α-nickel(II) sulfide by r²SCAN → E_form -0.49 eV atom⁻¹; vs experiment: formation enthalpy -92.8 kJ/mol, or -0.481 eV/atom (NiAs type, 298 K)
hafnium monosilicide (HfSi) (space group Cmcm, no. 63) by r²SCAN → E_form -0.86 eV atom⁻¹; vs experiment: HfSi (Pnma): formation enthalpy -34 kcal/mol (298 K, listed as formation energy)
ordered Ga0.5Al0.5Sb (space group R3m, no. 160) by GGA-PBEsol → E_form -0.12 eV atom⁻¹
In26AsN27 (space group F-43m, no. 216) by r2SCANh → E_form -0.05 eV atom⁻¹
Ca2InCl5 (space group P21/c) by r2SCAN+rVV10 → E_form -2.35 eV atom⁻¹
Ag3Sb4Te8 (space group C2/m, no. 12) by r2SCAN+rVV10 → E_form -0.07 eV atom⁻¹
HgZnSeS (space group R3m) by HSE06 → E_form -0.58 eV atom⁻¹
Na3InCl6 (space group P-31c, no. 163) by r2SCAN+rVV10 → E_form -1.88 eV atom⁻¹
layered perovskite Sr2VO4 by r2SCANh → E_form -3.08 eV atom⁻¹
Ti2TaC3 (space group Pnma, no. 62) by GGA-PBEsol → E_form -0.89 eV atom⁻¹
Hf3Se5 (space group P31m, no. 157) by r2SCAN+D4 → E_form -1.24 eV atom⁻¹
Mn3Fe3Ga2 (space group P-4m2) by r²SCAN → E_form -0.10 eV atom⁻¹